Zn<sub>4</sub>Cu<sub>6</sub>VTa (I4/mmm), [110], [001] shear strain component = +3.6% / PET-OMAD-S (machine-learned potential) (remark: without LO-TO splitting) / highest optical phonon frequency at Γ: 262 1/cm
TiTaSi (P-62m) / PBEsol / frequency of the lowest Γ-point optical mode (negative values denote imaginary frequencies): 101.6 1/cm
CoIrW<sub>2</sub> (I4/mmm) / HSE06 / B<sub>0</sub>: 341 GPa
Mg3In (P63/mmc), on the lattice of Ti3In / PBEsol / calculated E<sub>gap</sub>: 0.0 eV [measured: unstrained Mg3In (AuCu3 type, Pm-3m): band gap = 0 eV (a metal, no gap)]
ZnPtHfMg (F-43m) / BEEF-vdW / elastic stiffness constant C<sub>44</sub>: 71.16 GPa / direction-averaged ω<sub>p</sub>: 3.953 eV / direction-averaged resistivity scaling figure of merit (ρ<sub>0λ</sub>): 14.58 10⁻¹⁶ Ω m² / isotropic Poisson ratio (VRH): 0.333 / polycrystalline longitudinal sound velocity: 4.011 km/s / isotropic aggregate V<sub>S</sub>: 2.009 km/s
SrHfO3 (Imma) / r2SCAN / frequency of the lowest Γ-point optical mode (negative values denote imaginary frequencies): 74.90 1/cm
weberite-type TaLa<sub>3</sub>O<sub>7</sub> (Cmcm), +1% uniaxial strain parallel to [100] / RS-DDH / calculated E<sub>gap</sub>: 5.6 eV [measured: unstrained TaLa3O7 (orthorhombic weberite, Cmcm): band gap = 4.6 eV]
NiCuSn4 (P4/mmm) / PBEsol (remark: without LO-TO splitting) / highest optical phonon frequency at Γ: 173 1/cm
Mg<sub>4</sub>SSe<sub>3</sub> (Pm-3m), ε = -1.5% along [001], all other strain components zero / HSE06 / calculated E<sub>gap</sub>: 2.8 eV
PbLi<sub>2</sub>GeS<sub>4</sub> (I-42m) / DSH / calculated smallest direct gap: 3.370 eV
Mg4RhCu (I422) / r2SCAN (remark: without LO-TO splitting) / highest optical phonon frequency at Γ: 288 1/cm
InPd<sub>2</sub>F<sub>8</sub> (C2/m), ε = +1% along [010], all other strain components zero / PBEsol (remark: without LO-TO splitting) / highest optical phonon frequency at Γ: 578 1/cm